Simulation summary

The rearranged defect that replaces one Al with N in cubic PtAl (space group P213) was studied in RPBE (remark: not checked against measurements), where its formation energy relative to that of interstitial N next to a vacancy of Al equals -0.38 eV.